| compound | space group | case | theory | remark | result |
|---|---|---|---|---|---|
| half-Heusler HfPtGe | - | temperature: 300 | DFT-r2SCAN | - | lattice thermal conductivity along the most conductive direction at 300 K (BTE, r2SCAN) 18.57 W m⁻¹ K⁻¹; average LTC at 300 K excluding isotope scattering, from r2SCAN Boltzmann transport calculations 19.15 W m⁻¹ K⁻¹; four-phonon scattering fraction for heat-carrying modes at 300 K from the Boltzmann transport equation with r2SCAN 4.0 %; phonon mean free path at 50% cumulative lattice thermal conductivity at 300 K (BTE, r2SCAN) 78.3 nm; lattice thermal conductivity along the a axis at 300 K from the Boltzmann transport equation with r2SCAN 18.57 W m⁻¹ K⁻¹; lattice thermal cond. κ_latt ∥ b (T = 300 K, r2SCAN, Boltzmann eq.) 18.57 W m⁻¹ K⁻¹ |
| Rb3KGa4O8 | P2_1/c, monoclinic | - | DFT-HSE06 | - | calculated min. direct gap 4.97 eV |
| Ba10PtV6O24 | P-3, trigonal | - | r2SCAN+U | - | formation enthalpy -2.95 eV atom⁻¹ |
| ZnAl2SiN4 | P21 | (001) surface | DFT-r2SCAN | - | surface energy 2.14 J/m^2 |
| LiAgGaAlO4 | Pc, monoclinic | - | r2SCAN+rVV10 | - | magnetic moment per atom 0.00 μB per atom |
| Cu2AuTaTe4 | Pma2, orthorhombic | - | r2SCAN+rVV10 | - | calculated energy gap 1.08 eV |
| Tm3O4F | R-3m, rhombohedral | - | DFT-r2SCAN | 4f levels left out | calculated energy gap 4.97 eV |
| platinum(II) iodide | R-3, rhombohedral | - | DFT-r2SCAN | - | atomic volume 35.1 A^3/atom |
| hexagonal Laves phase CaMg2 | - | - | DFT-r2SCAN | - | magnetic moment per atom 0.00 μB per atom |
| Sc3H2S2 | R-3m | (10-11) surface | DFT-r2SCAN | - | electron work function 3.54 eV |
| Rb10Pt9S14 | P6_3/mmc, hexagonal | - | DFT-r2SCAN | - | crystallographic density D_x 5.63 g/cc; E_coh 3.94 eV atom⁻¹ |
| Ti2NbC2N | Immm, orthorhombic | spin-orbit: if heavy | isotropic Eliashberg theory in r2SCAN | - | superconducting critical temperature T_c (isotropic Migdal–Eliashberg, r2SCAN, with any spin–orbit coupling correction) 2.9 K |
| Cs2CuVO4 | C2/m | temperature: 300 | Boltzmann equation in r2SCAN+U | - | mean fractional linewidth ⟨Γ/ω⟩ at T = 300 K from the r2SCAN+U phonon Boltzmann equation 8.50 % |
| BeVF4 | Cmcm, orthorhombic | (110) surface plane | r2SCAN+rVV10 | - | surface energy 0.70 J/m^2 |
| PbHgS | P21/m | - | r2SCAN+rVV10 | - | formation enthalpy -0.30 eV atom⁻¹ |
| HgW2Se4 | P-3m1 | - | r2SCAN+rVV10 | - | formation enthalpy -0.51 eV atom⁻¹ |
| Zr5Ta2Nb5O5N15 | Cm, monoclinic | - | DFT-r2SCAN | - | formation enthalpy -1.87 eV atom⁻¹ |
| CaSn2S2 | P-3m1, trigonal | (01-12) surface plane | r2SCAN+rVV10 | - | surface energy 0.50 J/m^2 |
| Sc4TaN5 | C2/m, monoclinic | - | DFT-r2SCAN | - | formation enthalpy -2.04 eV atom⁻¹ |
| Cs2TeSe2 | Cmc21 | - | r2SCAN+rVV10 | - | dn_avg/dP 161.35 10⁻³ per GPa; stress-optical constant C_max 176.2 per TPa; highest AO figure of merit for longitudinal acoustic waves 951.01 10⁻¹⁵ s³/kg; highest value of the Brillouin figure n⁷p²/(ρv) 14380.8 10⁻⁹ m² s/kg |
| CaBiO3 | R3, rhombohedral | wavelength: 430, thickness: 400, diameter: 20, bias: 0.8, gap: G0W0, bands: semilocal | a photodiode's simulation (drift-diffusion, with G0W0's gap and AMSET on r2SCAN's bands) | - | photodiode f_3dB 13.98 GHz; quantum efficiency at a wavelength of 430 nm 100 %; product of 3 dB bandwidth and QE 13.98 GHz; photodiode saturation current density 3240.8 A/cm² |
| Ni5Cu4Be4Ge | P4/mmm, tetragonal | - | DFT-r2SCAN | - | crystallographic density D_x 7.67 g/cc; E_compound − E_competing phases 91 meV/atom; E_coh 4.34 eV atom⁻¹; DOS at the Fermi level 0.34 per eV per atom |
| Ba4LuYGa2O10 | P-1, triclinic | temperature: 300 | DFT-HSE06 | - | largest principal value of the lattice thermal conductivity tensor at 300 K (HSE06) 2.03 W m⁻¹ K⁻¹; direction-averaged LTC in the isotopically pure limit at 300 K (phonon BTE at the HSE06 level) 1.83 W m⁻¹ K⁻¹; four-phonon scattering fraction for heat-carrying phonons at 300 K (BTE, HSE06) 12.2 %; Λ at κ_cum/κ_L = 0.5 (HSE06 phonon BTE, 300 K) 32.6 nm; lattice contribution to the a-axis thermal conductivity at 300 K (HSE06 + BTE) 1.91 W m⁻¹ K⁻¹; κ_ph,b (300 K, HSE06 BTE) 2.03 W m⁻¹ K⁻¹ |
| CuTa4Se8 | F-43m, cubic | - | r2SCAN+rVV10 | - | magnetic moment per atom 0.07 μB per atom |